{"compound": "PbCuSr", "space_group": "No. 194", "method": "HSE06", "remark": "doubtful: it relaxed to a cell whose proportions differ from the given one's by over 8%", "calculated bandgap [eV]": 0.00}
{"compound": "TaGe", "space_group": "No. 225", "method": "MACE-MPA-0 (machine-learned potential)", "cell volume per atom [Å³ per atom]": 17.9}